amorphous Al2O3 surface with an OH density of 7.2 nm⁻², dicarbonyl(methylcyclopentadienyl)(nitrosyl)molybdenum adsorbed on a full inhibitor layer of bis(dimethylamino)dimethylsilane (bound by SiMe2(NMe2)2 + H* → SiC4H12N* + C2H7N; 1.8 per nm²), in-plane cell area 1.11 nm², pressure of the gas 10 Pa by transition-state theory on rev-vdW-DF2//r²SCAN+rVV10 (remark: not checked against measurements; one patch of a glass that a learned potential made; the slab has a lower form; with estimated vibrations) => lg θ_eq for molecular adsorption at 250 °C, with no reactions considered -9.7
perovskite BaZrO3 with 6 Ca for Ba in 8 formula units, one quasi-random cell, stress-free by DFT-PBEsol (remark: not checked against measurements; the perovskite cell's tilts and polarity may come from its cation order) => energy of formation from the perovskites, 0.25 BaZrO3 + 0.75 CaZrO3 119.1 meV per formula unit
rearranged form of fluorinated monoclinic HfO2(-111), with F, after replacing 3.1 O per nm² by 2 F each, reaction O(surface) + 2 HF(g) → 2 F(surface) + H2O(g), 1.31 nm² cell by RPBE//r²SCAN+rVV10 (remark: not checked against measurements; a rebuilt layer, which a real surface needn't reach) => ΔE_r averaged over coverage from 0 to this value -1.03 eV, average reaction energy from 2.3 per nm² to this coverage -0.76 eV
B-substituted Ga0.75Sc0.25N in the zinc blende structure, with a B cation site fraction of 16.7%, 0 GPa, Ga28Sc12B8N48 quasirandom supercell, single configuration by r²SCAN+rVV10 => Bader charge of Ga (average) 1.61 e, Bader charge of Sc (average) 1.87 e, Bader charge of B (average) 2.24 e, Bader charge of N (average) -1.78 e
polar o-HfO2 with 6.25% of the cations replaced by Mg and 3.12% of the O sites left vacant as compensation, (111) film, +2% biaxial strain, one Hf30Mg2O62 SQS by r²SCAN+rVV10 => Bader charge of Mg (average) 1.76 e, Bader charge of Hf (average) 2.73 e, Bader charge of O (average) -1.38 e
cassiterite (SnO2), Ga atom occupying a Sn lattice site, charge 0, spin 1/2, about C2v symmetry, nucleus: Sn with 6 O at 2.05 to 2.09 Å, 3.72 Å from the atom with the most spin, mean of 2 alike by DD-PBE0 on HSE06 geometries => spin density integrated over the atom's Voronoi cell 0.000 electrons
amorphous In-Ga-Zn oxide (In:Ga:Zn = 2:1:1), O atom (bonded to 3 In and 1 Ga; 2.64 Å from the defect) at an O vacancy holding one H (charge -1; as H on metal; the missing O was bonded to 1 In and 2 Ga; nearest metals Ga at 1.8 Å, In at 2.1 Å, Ga at 2.7 Å, In at 3.2 Å and Zn at 3.3 Å) by DFT (r2SCAN) (remark: such values missed their lab check; a learned potential made the glass; it may ionize in a larger cell; metals trap two of the electrons, and in HSE06 such forms are almost never as stable as charge +1; includes a lasting rearrangement of the glass) => ¹⁷O C_Q -2.16 MHz, asymmetry parameter η of the electric field gradient tensor 0.87
CaF2 (Fm-3m, #225), interstitial Ti by r²SCAN with HSE06 band edges (remark: a lower state may be missing; the guest may have taken a host atom's site; an unsure finite-size correction) => zero-phonon energy for electron capture at a centre of charge +3 5.71 eV, lattice reorganization energy λ (e⁻ capture, initial q = +3) 2.59 eV, 300 K emission peak width (FWHM) for capture of a CBM electron by the +3 charge state 0.92 eV
amorphous InGaZnO4 of low density (5.53 g/cm³), Ga atom (bonded to 4 O; 3.96 Å from the defect) at interstitial H (charge +1; as a hydroxyl; nearest metals In at 2.7 Å, In at 2.7 Å, Ga at 2.9 Å, In at 3.6 Å and Ga at 4.0 Å) by HSE06 on r²SCAN geometries (remark: such values missed their lab check; a learned potential made the glass; the sign means little, as η is near 1) => nuclear quadrupole coupling constant C_Q of ⁷¹Ga 18.8 MHz
Os (P63/mmc, #194), Sn replacing Os at the I_2 fault, (0001) plane, by DFT (r2SCAN) (remark: not checked against measurements; the reference site may not be converged) => segregation energy at the site closest to the fault plane (negative = bound) -1.011 eV
gas-phase reaction Ta(NEt)(OiPr)3 → Ta(NEt)(OH)(OiPr)2 + propene by transition-state theory on CCSD(T)//PBE0-D3(BJ) (remark: not checked against measurements) => log10 k_uni (s⁻¹) in the high-pressure limit at 200 °C -15.1, log10 k_uni (s⁻¹) in the high-pressure limit at 300 °C -10.0, log10 k_uni (s⁻¹) in the high-pressure limit at 400 °C -6.4
gas-phase dissociative ionization e⁻ + InMe3 → InMe2⁺ + CH3 + 2 e⁻ by PBE0-D3(BJ)//ωB97X-D3(BJ) (remark: not checked against measurements) => E_th (thermochemical, 0 K) 8.41 eV
gaseous WO2(OH)2, name: dihydroxodioxotungsten by binary-encounter-Bethe (BEB) theory on Hartree-Fock orbitals with an ωB97M-V threshold (remark: not checked against measurements; Hartree-Fock's electronic state may differ from DFT's) => k_ion (Maxwellian electrons, k_BT = 2 eV) 6.4e-17 m³/s, k_ion (Maxwellian electrons, k_BT = 3 eV) 7.7e-16 m³/s, k_ion (Maxwellian electrons, k_BT = 5 eV) 7e-15 m³/s, k_ion (Maxwellian electrons, k_BT = 10 eV) 4.8e-14 m³/s
Rh (Fm-3m, #225), substitutional La by PBEsol + defect scattering theory => Δρ_0/c in the dilute limit 3.69 μΩ cm per at.%
second intermediate in the aqueous cleavage of the Si-O bond of Si(OSiH3)F2-OSiH3 (a cluster model of SiO2) by water, 3 further explicit waters, in pure water, associative path; at this point: adduct by B3LYP-D4/C-PCM => r(Si–O_leaving) 1.676 Å
Ge (Fd-3m) with In on 0.463% of the Ge sites (2.0×10²⁰ cm⁻³), periodic array of neutral dopants, at the undoped r2SCAN lattice, no spin-orbit coupling, conduction band edge taken at L by LAK on r²SCAN geometries (remark: not checked against measurements) => zone-folding-corrected Fermi velocity ratio v_F(doped)/v_F(undoped band) 0.98, Bloch spectral weight of the unfolded band at the Fermi level E_F 90 %, In-projected weight of the band at E_F 2.1 %, site-projected band weight at the Fermi surface (replaced atom, before doping) 0.5 %
perfect crystal of hcp Ru, (10-12) planes pulled apart along their normal at 0 K, in-plane lattice constrained, no shear, smallest repeat cell with slip ruled out, positive for tension by DFT (r2SCAN) => σ_nn(ε = 14.25%) 40.7 GPa, σ_nn(ε = 15%) 40.3 GPa, σ_nn(ε = 18%) 38.5 GPa, σ_nn(ε = 21%) 37.7 GPa
polar o-ZrO2 with 6.25% of the cations replaced by Sc and 1.56% of the O sites left vacant as compensation, 0% biaxial strain relative to the polar phase's (001) plane, lowest-energy orientation for this phase, one Zr30Sc2O63 SQS cell by DFT (LDA) (remark: not checked against measurements) => ΔE relative to the polar Pca2_1 film 0.0 meV per formula unit
anatase-type TiO2, (001) film strained 50% of the way to the lattice of SrRuO3, space group I41/amd, the ideal anatase cell's axes a ≤ b by DFT (LDA) (remark: not checked against measurements) => lattice parameter along the a axis 3.803 Å, b 3.803 Å, lattice constant c 9.238 Å, unit-cell volume per formula unit (V/Z) 33.41 Å^3
TiC(001)/P4mm-KNbO3(001)/TiC(001) capacitor under short-circuit boundary conditions, 16 cation planes thick, ending in NbO2 below and KO above, rock-salt TiC strained to fit the film, abrupt single-domain model, at the bottom electrode by RPBE on r²SCAN+rVV10 geometries (remark: the same calculation in r2SCAN+rVV10 missed its lab check; the electrode is strained by up to 8.1%; sensitive to the k-mesh; carriers spilled into the film in r2SCAN+rVV10, so barriers and fields reflect a pinned band edge, not the interface; includes any change in the interface's bonding) => ferroelectric modulation of the electron barrier height (polarisation away from minus towards the electrode) 0.52 eV
Si-terminated fluorite NiSi2(111) with 15.9 O atoms per nm², deposited at random and annealed, mean of 2 samples, cut with its top layer 0.78 Å above the next (Ni) layer, 151 Å² surface cell by DFT (r2SCAN) (remark: not checked against measurements) => k∥-conserving fraction of electron reflection 0.57, electron interband reflection coefficient 0.35
polar orthorhombic (Pca21) ZrO2 with Ge on 6.25% of the cation sites, clamped to the polar phase's (001) plane at +1% biaxial strain, in its own lowest orientation, one quasi-random Zr30Ge2O64 cell by r²SCAN+rVV10 (remark: not checked against measurements) => ΔE relative to the polar Pca2_1 film -4.2 meV per formula unit
interstitial N2 molecule in amorphous In-Ga-Zn oxide (In:Ga:Zn = 2:3:1), void-adjacent site where it sits as molecular N2 in charge state 0, neither N bonded to a metal, E_F at the CBM, relative to N2 gas by HISS (remark: a learned potential made the glass; not checked against measurements; without dispersion; one site in one model) => formation energy in charge state 0 1.19 eV
Mg and W co-doped wurtzite AlN (6.25% and 2.08% of cation sites, respectively), 0 GPa, Al44Mg3WN48 quasirandom supercell, single configuration by DFT-PBEsol (remark: not checked against measurements) => cell parameter a 3.139 Å, c 4.994 Å
Si–N bond rupture in the Si(OSiH3)(NH2)2-NHSiH3 cluster model of silicon oxynitride on acid hydrolysis by H3O⁺ in aqueous medium, 1 M etchant, 3 more waters treated explicitly, associative channel by ωB97M-V/SMD//B3LYP-D4 (remark: this method missed its lab check; probably overstates the barrier, as another protonated group would leave first; ωB97M-V's Si-N barriers are far below those from measured etch rates) => ΔE‡_elec(gas) contribution to ΔG‡ (25 °C) 70.0 kJ mol⁻¹, continuum solvation contribution to ΔG‡ at 25 °C -17.7 kJ mol⁻¹, zero-point vibrational energy (ZPVE) contribution to the Gibbs energy of activation at 25 °C -9.9 kJ mol⁻¹, thermal enthalpy contribution to the Gibbs free energy of activation at 25 °C -7.0 kJ mol⁻¹, entropic component of the activation free energy (−TΔS, 25 °C) 14.8 kJ mol⁻¹
4H-SiC, interstitial W by r²SCAN with HSE06 band edges (remark: a lower state may be missing) => lowest stable charge state 0.00 e
the aqueous cleavage of the Ge-S bond of GeH2(OH)-SGeH3 (a cluster model of GeS2) by HCl, 3 further explicit waters, etchant at 1 mol/L, its parts already together, direct path with no adduct by B3LYP-D4/C-PCM (remark: this method missed its lab check) => Gibbs free energy rise ΔG (25 °C, between the two barrier-defining points of ωB97M-V) 61.6 kJ mol⁻¹
amorphous InGaZnO_x (In/Ga/Zn molar ratio 1/1/2), In atom (neighbours O at 2.10, 2.16, 2.18, 2.19, 2.20 and 2.34 Å; nearest metal Zn at 3.11 Å; 3.91 Å from the defect) at interstitial H (charge 0; as H on metal; nearest metals Zn at 1.7 Å, In at 1.8 Å, Zn at 2.7 Å, Ga at 3.3 Å and In at 3.4 Å) by LAK on r²SCAN geometries (remark: a learned potential made the glass; the structure isn't a minimum in HSE06; the isotropic part lacks core polarization; this form is never the stable one in HSE06) => ¹¹⁵In Fermi contact hyperfine coupling -112 MHz, smallest-magnitude principal value of the ¹¹⁵In hyperfine tensor -110 MHz, intermediate-magnitude principal value of the ¹¹⁵In hyperfine tensor -112 MHz, A_max(¹¹⁵In) (hyperfine principal value of largest magnitude) -114 MHz
amorphous SiO2 surface with an OH density of 4.1 nm⁻², reaction O-H* + Hf(NMe2)4 → O-Hf(NMe2)3* + HNMe2 (Hf(NMe2)4 = tetrakis(dimethylamido)hafnium) at a full inhibitor layer of CF3COOH (bound by CF3COOH + OH* → C2O2F3* + H2O; 3.4 per nm²), less one molecule per cell,, 1.45 nm² of surface per supercell by r²SCAN+rVV10 (remark: not checked against measurements; from a constrained structure, not a true saddle; one patch of a glass that a learned potential made; the slab has a lower form) => transition-state energy relative to the separated reactants -0.41 eV, activation barrier relative to the adsorbed state 0.29 eV
aqueous cleavage of the Si-Si bond of Si(OSiH3)2(SiH3)-SiH3 (a cluster model of silicon under its native oxide) by F⁻, 1 M etchant, 3 more waters treated explicitly, associative channel by PBE0-D3(BJ)/SMD//B3LYP-D4 (remark: this method missed its lab check; no saddle was found, so a constrained structure stands in for it) => free energy of the Si–F bond-forming transition state TS1 relative to the isolated reactants at 25 °C 73.9 kJ mol⁻¹
the gas-phase dissociative electron attachment e⁻ + GaMe3(NCMe) → GaMe3⁻ + MeCN, NCMe: acetonitrile by PBE0-D3(BJ)//ωB97X-D3(BJ) (remark: not checked against measurements) => E_th (thermochemical, 0 K) 0.56 eV
H-terminated Si(111) (one H per surface Si atom), gain peak (mostly the antisymmetric C-H stretch of CH3 bonded to Si) in the infrared difference spectrum (after less before, reacting groups only, field normal to the surface, 20 cm-1 line width) of the step Si-H* + SiMe3(NMe2) → Si-SiMe3* + HNMe2, computational cell 1.2 nm² in area by r²SCAN+rVV10 (remark: not checked against measurements; this method's intensities are noisy on Si and Ge, and weak ones by twofold or more; the product may have lower forms) => IR intensity gain per cell, expressed as a single line of equal peak height 17 km/mol